First-principles data

reaction Rh(EtCp)(cod)* → Rh(cyclo[C(CHCH3)CHCHCHCH])(cod)* + H* on Rh(211), cod: 1,5-cyclooctadiene by harmonic transition-state theory on r²SCAN+rVV10//rev-vdW-DF2 (remark: the same calculation in rev-vdW-DF2 missed its lab check on barriers; a bond is so stretched that an adsorbate may be little more than its pieces; an adsorbate's ring lies on the surface, and has nearly left its metal; the slab's lower magnetic state isn't used) -> log10 of the reverse rate coefficient in s⁻¹ per surface site at 300 °C, for unit coverages of the reacting species -3.3